HSE gives trigonal CdInGeAsSeCl2 (P-3m1) a calculated minimum direct energy gap of 1.73 eV.